Computed values

| formula | system | functional | remark | result |
|---|---|---|---|---|
| OH-terminated amorphous HfO2 (6.7 OH nm⁻²) | tetrakis(dimethylamido)hafnium adsorbed on a full inhibitor layer of butyl(dimethylamino)dimethylsilane (bound by SiMe2(nBu)(NMe2) + H* → SiC6H15* + C2H7N; 2.5 per nm²), less one molecule per cell,, surface cell area 1.19 nm² | r2SCAN+rVV10 | not checked against measurements; includes a rearrangement of the surface; one patch of a glass that a learned potential made | molecular adsorption energy (negative if bound) -0.69 eV |
| clean Cu(100) surface | reaction Hf(NEtMe)4 → C12H31HfN4* + H* (by C-H scission; Hf(NEtMe)4 = tetrakis(ethylmethylamido)hafnium), at a gas pressure of 10 Pa, in a 1.01 nm² simulation cell | transition-state theory on rev-vdW-DF2//r2SCAN+rVV10 | this method missed its lab check on sticking probabilities; assumes that the H is carried off; crowded by its periodic images | log10 of net reaction events per site per second at 150 °C, disregarding competing reactions 2.7; log10 of net reaction events per site per second at 250 °C, disregarding competing reactions 1.3; log10 of net reaction events per site per second at 350 °C, disregarding competing reactions 0.2; log10 of net reaction events per site per second at 450 °C, disregarding competing reactions -0.5 |
| clean TiN(100) surface | (cyclopentadienyl)indium adsorbed on a full inhibitor layer of butanethiol (bound by BuSH → C4H9S* + ½ H2; 5.6 per nm²), less one molecule per cell,, surface cell area 1.78 nm² | transition-state theory on optB88-vdW//r2SCAN+rVV10 | not checked against measurements; its electronic state is in doubt; the reference layer relaxed to a lower form; with estimated vibrations | 150 °C rate constant for desorption as the intact molecule, as log10(k/s⁻¹) 11.4; 250 °C rate constant for desorption as the intact molecule, as log10(k/s⁻¹) 12.3; 350 °C rate constant for desorption as the intact molecule, as log10(k/s⁻¹) 12.9 |
| clean W(110) surface | MoCl5 adsorbed on a full inhibitor layer of butanethiol (bound by BuSH → C4H9S* + ½ H2; 6.1 per nm²), surface cell area 1.48 nm² | transition-state theory on r2SCAN+rVV10 | not checked against measurements; each molecule is taken to wait as the bound ion; the adsorbed precursor is ionized, so this holds only at about one per cell; with estimated vibrations | Arrhenius activation energy Ea,des for desorption of the intact molecule, T = 400 °C 1.47 eV; log10 of the prefactor of molecular desorption in s⁻¹ at 400 °C 16.8; 250 °C rate constant for desorption as the intact molecule, as log10(k/s⁻¹) 2.6; 400 °C rate constant for desorption as the intact molecule, as log10(k/s⁻¹) 5.8; 550 °C rate constant for desorption as the intact molecule, as log10(k/s⁻¹) 7.8 |
| Ru(0001), with a quarter layer of O in hcp hollows (2×2) | reaction O-[C3H9Si]* + Hf(NMe2)4 → O-Hf(NMe2)3* + [C3H9Si]NMe2 (Hf(NMe2)4 = tetrakis(dimethylamido)hafnium) at a full inhibitor layer of (dimethylamino)trimethylsilane (bound by SiMe3(NMe2) → SiC3H9* + C2H6N*; 1.1 per nm²), 1.76 nm² cell | r2SCAN+rVV10 | an unconfirmed saddle | Bader charge on the reacting O atom in the transition state -1.49 e; Bader charge on the reacting Si atom in the transition state 2.99 e; Bader charge on the reacting Hf atom in the transition state 2.57 e; Bader charge on the reacting N atom in the transition state -1.25 e |
| OH-terminated amorphous SiO2 (4.1 OH nm⁻²) | reaction O-H* + Ru(EtCp)2 → O-Ru(EtCp)* + EtCpH (Ru(EtCp)2 = bis(ethylcyclopentadienyl)ruthenium) at a full inhibitor layer of (dimethylamino)dimethyl(octyl)silane (bound by SiMe2(nOct)(NMe2) + H* → SiC10H23* + C2H7N; 2.8 per nm²), less one molecule per cell,, at a gas pressure of 10 Pa, in a 1.45 nm² simulation cell | transition-state theory on r2SCAN+rVV10 | not checked against measurements; one patch of a glass that a learned potential made; the reference layer relaxed to a lower form; the separated products may be too high; the slab has a lower form; with estimated vibrations | EA (Arrhenius) for volatile product desorption at 250 °C 1.00 eV; log10 of the frequency factor for desorption of the gaseous product in s⁻¹ at 250 °C 20.5; log10 of the first-order rate constant for desorption of the gaseous product in s⁻¹ at 250 °C 10.9 |